When HfC (Fm-3m) is measured, the formation enthalpy is -230.1 kJ/mol (298 K). When hafnium carbide (P63/mmc) is calculated with PET-MAD-S 1.6 (machine-learned potential), the formation energy per atom is -0.88 eV/atom. When YAlN2 (R-3m) is calculated with DFT (PBEsol), the formation energy per atom is -1.40 eV/atom. We ran DFT (PBEsol) on Cr3Si-type Nb3Si and found that its formation energy per atom is -0.42 eV/atom. When Co2AgAl3 (Cm) is calculated with SevenNet-0 (machine-learned potential), the formation energy per atom is -0.28 eV/atom. We ran RPBE on MgZr2P3Cl (P4/mmm) (remark: doubtful: it includes the strain energy of another functional's geometry) and found that its formation energy per atom is -1.01 eV/atom. We ran DFT-LDA on Li2ZrTeO6 (R3) and found that its formation energy per atom is -2.48 eV/atom. When Zn4TeSeS2 (Cm) is calculated with PW91 (remark: doubtful: it includes the strain energy of another functional's geometry), the formation energy per atom is -0.67 eV/atom. When BaAl2ZrO6 (R32) is calculated with DFT (PBE) (remark: doubtful: it includes the strain energy of another functional's geometry), the formation energy per atom is -2.94 eV/atom. We ran PET-OMat-S (machine-learned potential) on YInN2 (Cm) and found that its formation energy per atom is -0.77 eV/atom. We ran optB88-vdW on Ru2NiSi6 (Immm) and found that its formation energy per atom is -0.25 eV/atom. We ran MACE-MPA-0 (machine-learned potential) on ZnSnO2 (P4mm) (remark: doubtful: it includes the strain energy of another functional's geometry) and found that its formation energy per atom is -1.24 eV/atom. We ran MACE-MPA-0+D3(BJ) (machine-learned potential) on LaLuAl2O6 (I-42m) and found that its formation energy per atom is -3.55 eV/atom. When MgAl2HfO6 (Pmma) (Pmma-ordered, unlike-pair fraction 67%) is calculated with DFT (PBE), the formation energy per atom is -3.00 eV/atom. We ran DFT (PBEsol) on PbRuO3 (I4/mcm) (remark: doubtful) and found that its formation energy per atom is -1.05 eV/atom. We ran DFT (PBEsol) on Ba3ZrHf2O9 (Cmmm) (remark: doubtful: it includes the strain energy of another functional's geometry) and found that its formation energy per atom is -3.39 eV/atom. When MoNbSe2Te2 (P3m1) is calculated with PET-OMat-S (machine-learned potential) (remark: doubtful: it includes the strain energy of another functional's geometry), the formation energy per atom is -0.53 eV/atom. When NbTaV2Si4 (Pmmm) is calculated with PET-MAD-S 1.6 (machine-learned potential), the formation energy per atom is -0.24 eV/atom. In experiments on KIO3 (P1), the formation enthalpy is -501 kJ/mol (298 K). We ran PBE+D3 on rhombohedral potassium iodate (input structure: R3, No. 146) and found that its formation energy per atom is -0.86 eV/atom. When MoRuSe2Te2 (P2/m) is calculated with DFT-LDA, the formation energy per atom is -0.20 eV/atom. We ran PBE+U on Mn6Ag3O13 (C2/m) and found that its formation energy per atom is -1.45 eV/atom. We ran SevenNet-0 (machine-learned potential) on In2GaAlN4 (Aem2) and found that its formation energy per atom is -0.43 eV/atom. We ran MACE-MPA-0 (machine-learned potential) on Cu2MgSiO4 (P-3m1) and found that its formation energy per atom is -1.52 eV/atom. We ran DFT (PBEsol) on PbMgZnN2 (P2/c) (remark: doubtful: it includes the strain energy of another functional's geometry) and found that its formation energy per atom is 0.02 eV/atom. When B4P2AsSb (R3m) is calculated with PW91 (remark: doubtful: it includes the strain energy of another functional's geometry), the formation energy per atom is -0.03 eV/atom.